Calculated properties

formula  system  method  remark  result
reaction Si2H6* → 2 SiH3* on Si-terminated tetragonal WSi2(112) precovered with 4.0 N(CH3)2 per nm²  1.24 nm² cell  r²SCAN+rVV10//rev-vdW-DF2  not checked against measurements  reaction energy (each species adsorbed separately) -0.75 eV
the reaction CH3CH(CH3)NCH* → CH3C(CH3)NCH* + H* on Ni/Si-terminated NiSi(010) (axes b < a < c)  -  rev-vdW-DF2  not checked against measurements  reaction energy (each species adsorbed separately) 0.08 eV
the reaction Ni(iPr-amd)* → Ni* + iPr-amd* on Al-terminated Ni2Al3(10-11)  iPr-amd: N,N'-diisopropylacetamidinate  rev-vdW-DF2  this method puts whole depositions too far uphill  reaction energy (each species adsorbed separately) -0.15 eV
clean germanium (001) surface with a 2×1 reconstruction  reaction InCl3(g) → InCl2* + Cl* (dissociative adsorption; the two halves go to neighbouring atoms of two dimers in one row) at whichever two nearby dimer atoms give the lowest path (bare Ge and bare Ge), 2.56 nm² cell  rev-vdW-DF2//r²SCAN+rVV10  not checked against measurements; a state with two lone dangling bonds may have a lower, spin-polarized form; other bonds change too  reaction energy (from the separated reactants to the product) -2.41 eV
Al(N(CH3)2)3* + CuCl* → Al(N(CH3)2)3Cl* + Cu* on Al/Cu-terminated η2-CuAl(001), axes b < c < a  -  optB88-vdW//rev-vdW-DF2  this method puts whole depositions too far uphill  reaction energy (each species adsorbed separately) -0.10 eV
cyclo[C(CHCH2)CHCHCHCH]* → cyclo[C(CHCH)CHCHCHCH]* + H* on Rh(100)  -  optB88-vdW//rev-vdW-DF2  not checked against measurements  reaction energy (each species adsorbed separately) 0.10 eV
fluorinated α-Al2O3(1-102) with 8.2 terminal F and 8.2 μ-F per nm²  etch step *AlF + HF(g) → *AlF-F + H (on 1 O), where F is shared with Al and Al (HF splitting its H-F bond), at a site with one Al that starts bonded to O at 1.83, O at 1.85, O at 1.88, O at 1.94, O at 2.00 and F at 1.93 Å, 1.22 nm² cell  HSE06-D3(BJ)//r²SCAN+rVV10  not checked against measurements; other bonds change too; the surface is metastable, as it has a lower form  reaction energy (from the separated reactants to the product) 0.60 eV
amorphous GeSe  reaction Ge-Se + NH3 → Ge-NH2 + H-Se of one molecule with one Ge-Se bond, at one 2.4 Å bond picked as typical, with the attacked Ge bonded to 2 Se and 2 Ge, and the leaving Se to 2 Ge at an angle of 96° to the bond  rev-vdW-DF2 on r²SCAN+rVV10 geometries  the same calculation in r2SCAN+rVV10 missed its lab check on reaction energies; a learned potential made the glass; other bonds change too; the attacked bond doesn't fully break  reaction energy (from the free gas and the empty glass, negative if favourable) 1.09 eV
reaction Al(CH3CH(CH2)CH3)2(Cp)* → Al(CH3CH(CH2)CH3)(Cp)* + CH3CH(CH2)CH3* on Al/Cu-terminated θ-CuAl2(101)  -  optB88-vdW//rev-vdW-DF2  this method puts whole depositions too far uphill  reaction energy (each species adsorbed separately) -0.05 eV
reaction (MeCp)* → cyclo[C(CH2)CHCHCHCH]* + H* on Al-terminated D023-ZrAl3(110)  -  r²SCAN+rVV10//rev-vdW-DF2  not checked against measurements  reaction energy (each species adsorbed separately) 0.33 eV
surface reaction AlH(CH3)2(a) → AlH(CH3)(a) + CH3(a) on Al-terminated RuAl(100) with Cl preadsorbed at 5.6 atoms nm⁻²  1.07 nm² cell  rev-vdW-DF2  this method puts whole depositions too far uphill; the search may have missed a lower arrangement of the layer  reaction energy (each species adsorbed separately) 0.10 eV
the reaction SiH2Cl2* → SiHCl2* + H* on Si-terminated Mo3Si(110) precovered with 3.7 N(CH3)2 per nm²  1.35 nm² cell  r²SCAN+rVV10//rev-vdW-DF2  not checked against measurements; the layer rearranges into a higher form than its reference, and a lower one may exist; the search may have missed a lower arrangement of the layer  reaction energy (each species adsorbed separately) 0.23 eV
reaction Si2Cl6* → 2 SiCl3* on Sc/Si-terminated ScSi(010) (axes c < a < b)  -  r²SCAN+rVV10//rev-vdW-DF2  not checked against measurements  reaction energy (each species adsorbed separately) -0.78 eV
H-terminated Si(100)-(2×1), one H per dimer atom  etch step (*Si)SiH3 + *Si-H → *Si-*Si + SiH4(g), where the two that stay were already bonded before the step (SiH4 leaving, with a neighbour's H; once the site has reacted with 2 H2), 1.18 nm² cell  r²SCAN+rVV10  not checked against measurements; the atom is taken from another neighbour than the equation's  reaction energy (to the separated products, at the best site found) 1.63 eV
loss of one H atom from adsorbed CH3CH2OH to the Mo(110) surface, leaving CH3CHOH* and H*, at a C6H6 precoverage of 1.7 per nm²  1.75 nm² cell  r²SCAN+rVV10//rev-vdW-DF2  not checked against measurements  reaction energy (each species adsorbed separately) -0.48 eV
fluorine-assisted abstraction BH3* + F* → BH2* + HF* on Ru(0001) precovered with 11.8 F per nm²  1.02 nm² cell  RPBE//rev-vdW-DF2  not checked against measurements; an adsorbed state may be short-lived  reaction energy (each species adsorbed separately) -1.03 eV
bixbyite-structure In2O3(111) surface hydroxylated with 3.4 bridge-bonded OH per nm²  reaction O-InMe2* + O → O-InOMe* + Me (ligand's substitution by a radical; following O-H* + InMe3 → O-InMe2* + CH4; the grafted In is bonded to one O and one OH of the surface), 1.78 nm² cell  r²SCAN+rVV10  not checked against measurements  reaction energy (from the separated reactants to the separated products) -0.65 eV; reaction energy (from the separated reactants to the adsorbed products, before desorption) -1.00 eV; desorption energy of the gaseous product 0.35 eV
a-LaAlO3  reaction Al-O + CH3OH → Al-OCH3 + H-O of one molecule with one Al-O bond, lowest found in a search over such bonds  r²SCAN+rVV10  this method missed its lab check on reaction energies; a learned potential made the glass; the search is unsure in glasses with a metal; the attacked bond doesn't fully break  reaction energy (from the free gas and the empty glass, negative if favourable) -0.63 eV
a-Al3O3N  reaction Al-O + HCl → Al-Cl + H-O of one molecule with one Al-O bond, lowest found in a search over such bonds  rev-vdW-DF2 on r²SCAN+rVV10 geometries  the same calculation in r2SCAN+rVV10 missed its lab check on reaction energies; a learned potential made the glass; the search is unsure in glasses with a metal; the attacked bond doesn't fully break  reaction energy (from the free gas and the empty glass, negative if favourable) 0.39 eV
bond scission of adsorbed CH2CCH(CH2)O that gives CH2CH(O)CCH* and H* on iridium (100)  -  r²SCAN+rVV10//rev-vdW-DF2  not checked against measurements  reaction energy (each species adsorbed separately) -0.52 eV
reaction Ni(EtCp)2* → Ni(EtCp)* + (EtCp)* on Ni(111)  -  optB88-vdW//rev-vdW-DF2  this method puts whole depositions too far uphill  reaction energy (each species adsorbed separately) -1.75 eV
reaction MoP* → Mo* + P* on Mo/N-terminated β-Mo2N(001)  -  RPBE//rev-vdW-DF2  this method puts whole depositions too far uphill  reaction energy (each species adsorbed separately) 0.11 eV
hydroxylated monoclinic ZrO2(-111), with 4.5 bridging OH per nm²  reaction O-H* + Zr(OtBu)4 → O-Zr(OtBu)3* + tBuOH (first ligand exchange), 1.33 nm² cell  r²SCAN+rVV10  not checked against measurements  reaction energy (from the separated reactants to the separated products) -1.16 eV; reaction energy (from the separated reactants to the separated products, at the best site found) -2.41 eV; reaction energy (from the separated reactants to the adsorbed products, before desorption) -2.02 eV; desorption energy of the gaseous product 0.86 eV
a-Ta3N5  reaction Ta-N + HCl → Ta-Cl + H-N of one molecule with one Ta-N bond, at one 1.94 Å bond picked for a low product, with the attacked Ta bonded to 5 N, and the leaving N to 3 Ta at angles of 100° and 102° to the bond  r²SCAN on r²SCAN+rVV10 geometries  the same calculation in r2SCAN+rVV10 missed its lab check on reaction energies; a learned potential made the glass; other bonds change too; the search is unsure in glasses with a metal; the molecule falls apart with no barrier; the attacked bond doesn't fully break  reaction energy (from the free gas and the empty glass, negative if favourable) -0.69 eV
CH2CNCH(ads) → CH2CN(ads) + CH(ads) on mixed-terminated (Co/Si) CoSi2(110)  -  RPBE//rev-vdW-DF2  not checked against measurements  reaction energy (each species adsorbed separately) -0.16 eV
β-phase Si3N4(0001) at coverages of 6.0 NH2 nm⁻² and 6.0 NH nm⁻²  reaction Ga-N-H* + AlCl3 → Ga-N-AlCl2* + HCl (next cycle's ligand exchange; following N-H* + GaMe3 → N-GaMe2* + CH4 and then N-GaMe2* + NH3 → N-GaMe(NH2)* + CH4 and then N-GaMe(NH2)* + NH3 → N-Ga(NH2)2* + CH4; the grafted Ga is bonded to one N and one NH2 of the surface), 1.50 nm² cell  rev-vdW-DF2//r²SCAN+rVV10  not checked against measurements; other bonds change too  reaction energy (from the separated reactants to the separated products) -0.68 eV; reaction energy (from the separated reactants to the adsorbed products, before desorption) -2.47 eV; desorption energy of the gaseous product 1.79 eV
a-Si4O5N2  reaction Si-O + H2 → Si-H + H-O of one molecule with one Si-O bond, at one 1.65 Å bond picked as typical, with the attacked Si bonded to 2 O and 2 N, and the leaving O to 2 Si at an angle of 139° to the bond  rev-vdW-DF2 on r²SCAN+rVV10 geometries  the same calculation in r2SCAN+rVV10 missed its lab check on reaction energies; a learned potential made the glass  reaction energy (from the free gas and the empty glass, negative if favourable) 1.94 eV
the reaction Si(CH3)3(N(C(CH3)(NCH3))(CH3))* → Si(CH3)2(N(C(CH3)(NCH3))(CH3))* + CH3* on Co(0001)  -  RPBE//rev-vdW-DF2  not checked against measurements  reaction energy (each species adsorbed separately) -0.70 eV
H-terminated 4H-SiC(0001) (one H per surface Si atom)  etch step (*C)3Si• + CF3I(g) → (*C)3SiI + CF3(g) (the dangling bond taking I from CF3I), 0.98 nm² cell  HSE06-D3(BJ)//r²SCAN+rVV10 with a ωB97M-V cluster correction  not checked against measurements; on the hexagonally stacked one of this polytype's two terraces  reaction energy (from the separated reactants to the separated products) -1.29 eV; reaction energy (from the separated reactants to the adsorbed products, before desorption) -1.37 eV; desorption energy of the gaseous product 0.08 eV
reaction iPr-amd* → CH3CH(CH3)NCCH3* + CH3CH(CH3)N* on Al-terminated NiAl(100)  iPr-amd: N,N'-diisopropylacetamidinate  rev-vdW-DF2  not checked against measurements  reaction energy (each species adsorbed separately) -0.56 eV
otherwise H-covered diamond(111)  reaction SiH2(g) → SiH2* (addition to dangling bonds; one Si atom bonds to the bare site) at a bare C atom, a neighbouring C bears H, 0.88 nm² cell  ωB97M-V//r²SCAN+rVV10 with a CCSD(T) cluster correction  not checked against measurements; a structure isn't fully relaxed  reaction energy (from the separated reactants to the product) -2.65 eV
reaction of surface-bound SiH4 with one bromine adatom to yield SiH3 and HBr, both adsorbed, on the Si-terminated (210) face of HfSi (b axis shortest, a axis longest)  -  RPBE//rev-vdW-DF2  not checked against measurements  reaction energy (each species adsorbed separately) 1.46 eV